Simulation summary

With rev-vdW-DF2//r²SCAN+rVV10, we obtain for MoF6 adsorbed on a full inhibitor layer of acetylacetone (enol) (bound by Hacac → C5H7O2* + ½ H2; 2.7 per nm²) on bare W(110) (1.48 nm² cell) (remark: not checked against measurements; it binds more strongly between the inhibitors; the adsorbed precursor is ionized, so this holds only at about one per cell) an adsorption energy for molecular (undissociated) adsorption, negative if favourable of -1.13 eV.
With ωB97M-V//r²SCAN+rVV10, we obtain for tricarbonyl(1,3-cyclohexadiene)ruthenium adsorbed on a full inhibitor layer of butylphosphonic acid (bound by BuPO3H2 + OH* → PC4H10O3* + H2O; 0.7 per nm²) on methylated amorphous SiO2 (a model of SiOCH), with 2.8 Si-CH3 and 1.4 OH per nm² (1.45 nm² cell) (remark: not checked against measurements; one patch of a glass that a learned potential made; the slab may have a lower form) an adsorption energy for molecular (undissociated) adsorption, negative if favourable of -0.75 eV.